Relaxed structures from a DFT study of Mg on Zn's site next to W on In's site in InGaZnO4 (P2/m); Ga and Zn ordered in rows, on the In site with 6 O at a mean 2.19 Å

They can include metastable forms, forms that only their symmetry keeps from distorting, and reference structures, such as a clean host or a free molecule. Many lattices were held, and may come from another functional. Learned potentials proposed many of the starting structures, and made any amorphous part.

A supercell with the defect (24 Ga, 23 In, 1 Mg, 96 O, 1 W and 23 Zn atoms, charge +1, net moment 2 μB), relaxed in HSE06:
168
Lattice="-6.6269 -7.6318 8.5523 -6.6422 7.5823 -8.6074 -3.3892 -9.5682 -8.6349" pbc="T T T"
O -9.964 -1.951 -15.011
O -13.345 -5.807 -12.831
O -6.698 -5.777 -12.786
O -8.362 -2.916 -12.807
O -10.004 -0.081 -12.812
O -9.999 -5.772 -12.689
O -11.645 -2.919 -12.698
O -8.316 2.807 -12.672
In -11.674 -4.835 -11.698
In -8.357 -4.822 -11.68
In -10.009 -1.974 -11.673
In -6.689 -1.96 -11.665
In -8.341 0.889 -11.671
O -11.697 -6.75 -10.69
O -6.72 -3.876 -10.665
O -8.365 -1.024 -10.671
O -8.358 -6.725 -10.555
O -10.012 -3.876 -10.562
Ga -13.365 -9.626 -8.651
Zn -11.678 -6.729 -8.702
Zn -5.038 -6.716 -8.669
Zn -6.693 -3.856 -8.68
Zn -8.341 -1.005 -8.69
Ga -6.724 -9.598 -8.615
Ga -8.372 -6.733 -8.613
Ga -10.022 -3.874 -8.626
Ga -5.031 -1.003 -8.586
Ga -6.679 1.852 -8.583
Mg -6.635 7.56 -8.588
O -13.391 -7.745 -8.487
O -6.761 -7.711 -8.417
O -8.416 -4.847 -8.403
O -10.057 -1.995 -8.421
O -6.708 3.741 -8.414
O -9.976 -7.651 -8.314
O -11.622 -4.789 -8.302
O -4.983 -4.774 -8.299
O -6.637 -1.917 -8.283
O -8.284 0.93 -8.282
O -13.367 -9.62 -6.489
O -6.738 -9.611 -6.471
O -15.022 -6.784 -6.507
O -8.391 -6.746 -6.457
O -11.686 -1.032 -6.478
O -9.96 -9.551 -6.371
O -11.608 -6.68 -6.351
O -4.957 -6.679 -6.356
O -10.04 -3.87 -6.424
O -3.396 -3.873 -6.439
O -5.05 -1.013 -6.425
O -6.699 1.844 -6.433
O -8.346 4.691 -6.444
O -13.25 -3.826 -6.311
O -6.612 -3.818 -6.336
O -8.274 -0.967 -6.305
O -9.922 1.881 -6.304
O -4.916 4.759 -6.303
Ga -14.964 -10.552 -6.191
Ga -8.345 -10.526 -6.169
Ga -9.995 -7.665 -6.162
Zn -11.669 -10.543 -6.085
Zn -5.038 -10.526 -6.064
Zn -13.314 -7.688 -6.089
Zn -6.683 -7.669 -6.083
Ga -3.352 -7.651 -6.136
Ga -11.636 -4.799 -6.149
Zn -8.331 -4.807 -6.083
Ga -4.999 -4.792 -6.145
Zn -9.989 -1.94 -6.079
Ga -6.652 -1.936 -6.136
Ga -8.3 0.919 -6.129
Zn -3.341 -1.934 -6.046
Zn -4.988 0.925 -6.038
Zn -6.639 3.778 -6.034
O -8.352 -10.526 -4.227
O -10.005 -7.67 -4.22
O -11.634 -4.79 -4.186
O -5.014 -4.803 -4.202
O -13.209 -1.913 -4.16
O -6.671 -1.94 -4.189
O -8.299 0.919 -4.18
O -9.992 -13.397 -4.111
O -11.641 -10.534 -4.105
O -13.287 -7.669 -4.106
O -6.658 -7.649 -4.098
O -8.318 -4.778 -4.093
O -3.316 -1.921 -4.057
O -4.955 0.941 -4.051
O -10.063 -1.832 -4.045
O -11.566 0.771 -4.041
In -11.665 -12.448 -3.099
In -8.352 -12.429 -3.115
In -10.001 -9.579 -3.1
In -6.686 -9.566 -3.098
In -11.647 -6.728 -3.088
In -8.335 -6.711 -3.105
In -5.018 -6.707 -3.085
In -13.316 -3.883 -3.1
In -9.98 -3.859 -3.086
In -6.665 -3.849 -3.086
In -3.357 -3.843 -3.07
W -11.631 -1 -3.069
In -8.295 -0.978 -3.068
In -4.992 -0.98 -3.06
In -9.935 1.874 -3.072
In -6.627 1.883 -3.05
In -1.686 -0.979 -3.029
In -3.319 1.889 -3.033
O -11.687 -14.376 -2.106
O -6.71 -11.487 -2.102
O -8.358 -8.626 -2.099
O -10.007 -5.765 -2.086
O -3.375 -5.761 -2.073
O -5.028 -2.902 -2.068
O -11.69 -2.786 -2.118
O -6.663 -0.037 -2.057
O -8.359 -14.363 -2.014
O -9.995 -11.487 -1.982
O -11.65 -8.632 -1.975
O -5.022 -8.606 -1.96
O -13.297 -5.771 -1.978
O -6.674 -5.752 -1.97
O -8.349 -2.893 -1.983
O -10.041 -0.085 -1.998
O -1.686 -2.884 -1.936
O -3.318 -0.018 -1.927
Ga -8.364 -14.352 -0.051
Zn -6.683 -11.465 -0.121
Zn -8.327 -8.617 -0.118
Zn -9.969 -5.774 -0.097
Zn -3.347 -5.743 -0.092
Zn -11.622 -2.904 -0.084
Zn -4.998 -2.888 -0.081
Zn -6.64 -0.022 -0.068
Ga -10.004 -11.49 -0.04
Ga -5.033 -8.61 -0.02
Ga -6.676 -5.757 -0.032
Ga -8.334 -2.903 -0.021
Ga -1.693 -2.88 0.013
O -8.365 -1.019 0.145
O -9.954 -15.281 0.205
O -8.388 -12.47 0.152
O -10.039 -9.604 0.17
O -11.691 -6.751 0.169
O -5.067 -6.724 0.182
O -6.724 -3.878 0.174
O -1.715 -0.997 0.179
O -6.631 -9.537 0.29
O -8.262 -6.687 0.305
O -9.929 -3.834 0.263
O -3.289 -3.811 0.315
O -11.556 -0.98 0.3
O -4.937 -0.951 0.309
O -8.346 -2.907 2.132
O -6.677 -5.766 2.179
O -8.239 -8.574 2.296
O -9.883 -5.721 2.267
O -4.922 -2.842 2.268
Zn -8.321 -12.426 2.499
Ga -6.629 -9.533 2.461
Ga -8.271 -6.692 2.465
Zn -4.984 -6.692 2.528
Ga -9.933 -3.84 2.463
Zn -6.639 -3.825 2.536
Ga -3.308 -3.814 2.465
O -8.254 -6.702 4.43
In -6.63 -5.732 5.54
O -6.547 -7.758 6.53
